With ωB97X-D3(BJ), we obtain for gaseous HfF(OH)3⁺ (doublet, cation of: fluorotrihydroxohafnium) an interatomic distance d(Hf-F) of 1.882 Å, a minimum Hf–O distance between central atom and ligand of 1.874 Å, a longest center-to-ligand Hf–O distance of 2.017 Å, a min ∠F-Hf-O of 113 degrees, a θ_max(F–Hf–O) of 118 degrees and a minimum O-Hf-O angle of 68 degrees.

Calculations on the activated complex in the gas-phase protolytic reaction between HfF4 and HI that yields HfF3I and HF (on the singlet potential energy surface) with ωB97X-D3(BJ) yield a length of the Hf-F bond being cleaved of 2.08 Å, a breaking-bond Hf-F MBO of 0.58, a length of the H-I bond being cleaved of 1.79 Å, a breaking-bond H-I MBO of 0.63, a Hf-I distance (forming bond) of 2.99 Å and a MBO of the forming Hf–I bond of 0.47.

Calculations on the gas-phase reaction HfCpCl3 + SiF(OSiH3)3 → HfCl3F + Si(OSiH3)3(cyclo[CHCHCHCHCH]) (second reactant: a molecular model of a fluoride; surface modeled: silica) with ωB97X-D3(BJ) yield a newly formed Hf–F bond distance in product 1 of 1.89 Å, a Mayer bond order of the new Hf-F bond in the first product of 1.05, a Hirshfeld charge of Hf in the first product of 0.76 e, a r_Si–C (new bond in product 2) of 1.87 Å, a Mayer bond order between the newly bonded Si and C atoms in the second product of 0.98 and a Hirshfeld charge of the reaction-site Si atom in the second product of 0.56 e.

With ωB97X-D3(BJ), we obtain for gaseous HfF4(PMe3) (name: tetrafluoro(trimethylphosphine)hafnium) a hafnium–fluorine distance (centre to ligand) of 1.930 Å, an interatomic distance d(Hf-P) of 2.778 Å, a minimum F-Hf-F angle of 99 degrees, a largest fluorine–hafnium–fluorine bond angle of 118 degrees, a min ∠F-Hf-P of 80 degrees and a θ_max(F–Hf–P) of 179 degrees.